Computed values

HSE06+D3(BJ) run on ordered AuBr0.5I0.5 (space group #113) (remark: doubtful: the k-points may have missed a band edge, or a crossing of bands) finished: calculated band gap = 2.67 eV
B3PW91 run on HgMgSe2 (space group Pmc21) finished: calculated band gap = 1.90 eV
TM run on ordered Cd0.6Hg0.4Se0.2Te0.8 (space group #160), -2.4% (10-10) biaxial strain (remark: doubtful: the gap is so narrow that the bands may be crossed or inverted) finished: calculated band gap = 0.06 eV
r2SCAN meta-GGA run on MnGa2Sn6 (space group #189) (remark: not the ground state) finished: calculated band gap = 0.00 eV